crystal; system; functional; remark; result
C vacancy with added 3 H near the interface of nitrided SiO2 on the polar faces of 4H-SiC; nitrided SiO2/4H-SiC interface 1 (Si face, (0001)), 3.8 Å into the 4H-SiC; DFT-HSE06; "one site in one model; not checked against measurements"; binding energy (positive if bound) relative to 3 free H atoms (Fermi level at the CBM of 4H-SiC) 6.43 eV
a Si vacancy with added 3 H near the interface of Si4O5N2 on Si(001); 1.0 Å into the Si from interface 1; DFT-HSE06; "one site in one model; not checked against measurements"; "−ΔE for the capture of 3 free H atoms, with q = +1 before and after capture 8.78 eV; −ΔE for the capture of 3 free H atoms, with q = 0 before and after capture 8.59 eV; binding energy relative to 3 free H atoms (positive if bound), Fermi level at the VBM of Si 8.78 eV; binding energy of 3 H atoms with respect to free atoms, positive for bound, Fermi level at the middle of the Si band gap 8.61 eV; dissociation energy into 3 free H atoms, Fermi level at the CBM of Si 8.70 eV"